Calculations on Pb substituting for Ir in Ca5Ir3O12 (P-62m) (1 in 6) with GGA-PBEsol yield an electronic density of states near the Fermi level (within about 0.4 eV) of 0.538 states/eV per atom.

Calculations on the (11-20) surface of Mn2AuC (R-3m) (7.2 Å film) with HSE03 (remark: doubtful) yield a work function of 4.1 eV.

Calculations on a Cl-for-At substitution (site 1 of 2) in LaFAt$_{2}$ (R3m, #160) (sublattice concentration 1/14) with HSE06+D3(BJ) yield a computed largest spacing between adjacent energy levels near the Fermi level of 3.135 eV and a computed HOMO-LUMO gap of 3.135 eV.

With GGA-PBEsol, we obtain for the K$_{5}$H$_{3}$F$_{2}$(010) surface (C2/m, #12) (3.8 Å thin film) an IP of 3.4 eV.

Calculations on CaPdPtGe$_{2}$ (I$\bar{4}$m2, #119) with r2SCAN+SOC yield an E$_{f}$ of -0.8 eV/atom.

With GGA-PBEsol, we obtain for a neutral vacant Ga site (site 3 of 3) in Sr$_{2}$PtZn$_{3}$Ga$_{4}$ (P$\bar{4}$m2, #115) (30-atom cell, chemical potentials of the pure elements) an energy of formation of 1.3 eV.

Calculations on a Zr-for-Nb substitution in 1T-NbTe$_{2}$ (sublattice concentration 1/9) with HSE06+D3(BJ) yield an electronic density of states near the Fermi level (within about 0.4 eV) of 0.493 states/eV per atom.

With HSE12s, we obtain for the Li$_{2}$BaSrBi$_{2}$(11$\bar{2}$0) surface (P$\bar{3}$m1, #164) (4.9 Å thin film) a computed bandgap energy of 0.9 eV.

Calculations on a neutral vacant O site (site 1 of 4) in LaTi$_{2}$AlO$_{6}$ (Pmc2$_{1}$, #26) (40-atom cell, chemical potentials of the pure elements) with MACE-MPA-0 (machine-learned potential) yield an energy of formation of 5.4 eV.

Calculations on the TiTa$_{5}$W$_{6}$(001) surface (Immm, #71) (20.3 Å thin film) with HSE yield a work function of 5.0 eV.

Calculations on Mn$_{3}$Fe$_{2}$Pd$_{2}$Ni$_{3}$ (P4mm, #99) with GGA-PBEsol yield an electronic density of states near the Fermi level (within about 0.4 eV) of 0.878 states/eV per atom, a spin polarization around the Fermi energy of -29.29 %, a polycrystalline shear modulus in the Voigt-Reuss-Hill approximation of 75.96 GPa, a Hill-averaged Young's modulus of 200.3 GPa, an elastic constant C$_{11}$ of 297.4 GPa and an elastic constant C$_{12}$ of 76.25 GPa.

With HSE, we obtain for the UIr$_{2}$Ge$_{2}$(100) surface (P4/nmm, #129) (8.3 Å thin film) (remark: not the ground state) a net spin moment of 0.4 μ_B/atom.

With HSE, we obtain for the Zr$_{8}$N$_{2}$O$_{3}$(110) surface (C2/m, #12) (5.5 Å thin film) a computed bandgap energy of 0.0 eV.

Calculations on PuSb (Fm-3m) with BLYP yield a computed bandgap energy of 0.0 eV.

Calculations on a neutral vacant Au site in BaMgAuZn (R3m, #160) (32-atom cell, chemical potentials of the pure elements) with GGA-PBEsol yield an energy of formation of 1.8 eV.

Calculations on the Ca$_{3}$ZnAl$_{3}$Ge$_{2}$(10$\bar{1}$0) surface (P$\bar{6}$2m, #189) (18.1 Å thin film) with GGA-PBEsol yield a work function of 2.9 eV.

Calculations on NbW$_{2}$S$_{5}$Te (Cm, #8) with mBEEF yield an electronic density of states near the Fermi level (within about 0.2 eV) of 0.338 states/eV per atom.

Calculations on the (110) surface of WCr8 (I4/mmm) (6.1 Å film) with GGA-PBEsol yield an electronic density of states near the Fermi level (within about 0.2 eV) of 1.196 states/eV per atom.

With r2SCAN+SOC, we obtain for hexagonal MgB$_{2}$ an electronic density of states near the Fermi level (within about 0.4 eV) of 0.212 states/eV per atom.

With HSE06+D3(BJ), we obtain for a two-dimensional (2D) nanosheet of CuAsSe$_{2}$ (Pnma, #62) (2-layer) a computed minimum direct band gap of 0.755 eV.

With DFT-LDA, we obtain for a neutral vacant Te site (site 1 of 2) in Y$_{8}$BTe$_{4}$S$_{3}$ (R$\bar{3}$m, #166) (32-atom cell, chemical potentials of the pure elements) (remark: doubtful: it includes the strain energy of another functional's geometry) an energy of formation of 4.0 eV.

With GGA-PBEsol, we obtain for a neutral Ta antisite on the Ir site in TaIrCo$_{6}$ (P4/mmm, #123) (calculated in a cell of 32 atoms) an electronic density of states near the Fermi level (within about 0.4 eV) of 1.299 states/eV per atom, a spin polarization around the Fermi energy of 1.67 %, a net spin magnetisation per cell of 11.45 Bohr magnetons and a largest single-site spin moment (m$_{max}$) of 0.738 Bohr magnetons.

With HSE, we obtain for the Ca$_{2}$AlF$_{8}$(100) surface (C2/m, #12) (4.4 Å thin film) a work function of 7.6 eV.

Calculations on Mg2Zn3S4Se (I-4m2) with PET-MAD-S 1.6 (machine-learned potential) yield an atomic volume of 21 Å^3/atom.

Calculations on the Y$_{3}$FeAl$_{3}$Sn$_{2}$(10$\bar{1}$0) surface (P$\bar{6}$2m, #189) (6.2 Å thin film) with GGA-PBEsol yield a surface energy γ of 1.2 J/m^2.

With r2SCAN+SOC, we obtain for Ba$_{2}$AuAg$_{3}$Sn$_{4}$ (P$\bar{4}$m2, #115) an electronic density of states near the Fermi level (within about 0.4 eV) of 0.460 states/eV per atom.

With GGA-PBEsol, we obtain for IrCoRhAl$_{4}$ (Amm2, #38) a longitudinal wave velocity of the polycrystalline aggregate of 6.120 km/s, a polycrystalline transverse sound velocity of 3.339 km/s and a Θ$_{D}$ (elastic) of 459.6 K.

With r²SCAN, we obtain for the Cs$_{2}$Ga$_{2}$As$_{2}$O(110) surface (C2/m, #12) (3.8 Å thin film) a computed minimum direct band gap of 1.757 eV.

Calculations on a Ru-for-Ga substitution in zinc-blende GaSb (F$\bar{4}$3m, #216) (sublattice concentration 1/16) with r²SCAN yield a net spin magnetisation per cell of 1 Bohr magnetons and a largest single-site spin moment (m$_{max}$) of 0.563 Bohr magnetons.

Calculations on an As-for-Te substitution (3-fold site) in AgTe$_{3}$I (Pmna, #53) (sublattice concentration 1/24) with GGA-PBEsol yield a substitutional energy of 0.6 eV.

Calculations on a (010) film of PtNi2 (about 11 Å thick, with Fe for the outermost Ni) with HISS yield a net spin moment of 1.1 μ_B/atom.

With WC, we obtain for a neutral vacant Ru site in Y$_{2}$RuCoSi$_{2}$ (P$\bar{4}$m2, #115) (calculated in a cell of 24 atoms) an electronic density of states near the Fermi level (within about 0.4 eV) of 0.664 states/eV per atom.